Simulation summary

* Zn11Sr(101) (I41/amd), terminated by a half-occupied layer of Zn over 2 Zn: DFT (r2SCAN) vertical relaxation of surface zinc (negative towards the centre of the slab) -0.05 Å
* ZrHfO4 (P21), magnesium on the zirconium site (MgZr): r2SCAN with HSE06 band edges (remark: further charges may be stable) (0/2-) level relative to the valence band maximum 1.24 eV, (0/2-) level's depth below the conduction band minimum 4.46 eV
* chalcopyrite GaAgSe2(101), terminated by Se over Ga, from the bulk band edges: hybrid DFT (HSE06) electron affinity (EA) 4.6 eV
* Li2CN2 (I4/mmm), phosphorus on the nitrogen site (PN): r2SCAN with HSE06 band edges no. of unpaired e⁻ (charge +1) 1, no. of unpaired e⁻ (charge 0) 0.00
* ZnCN2 (I-42d), sulfur on the nitrogen site (SN): hybrid DFT (HSE06) (remark: further charges may be stable) (+/-) level relative to the valence band maximum 2.90 eV, (+/-) level's depth below the conduction band minimum 2.02 eV
* zinc-blende SiGe, germanium divacancy (VGe–VGe), modeled as an ordered alloy: hybrid DFT (HSE06) (remark: v_Ge–v_Ge(-2) can rearrange into a lower defect; a lower state of v_Ge–v_Ge(-2) may be missing; v_Ge(-1) can rearrange into a lower defect) E_bind (V_Ge[-] + V_Ge[-] → (V_Ge-V_Ge)[2-], isolated defects minus complex) 1.65 eV
* KLi2O3H3(100) (P21/m), terminated by H over O: r2SCAN+rVV10 specific surface energy 0.5 J/m2
* hexagonal La2O3, migration of the Zr_La–V_La pair, q=-2: DFT (r2SCAN) migration barrier in the (0 0 1) plane 1.81 eV, highest saddle-point energy for solute jumps 1.81 eV, upper bound to the energy barrier for migration in three dimensions 2.90 eV